DFT results

[DFT-LDA] Ti6CuGa2 (space group P-62m): electronic density of states near the Fermi level (within about 0.4 eV) = 1.218 states/eV per atom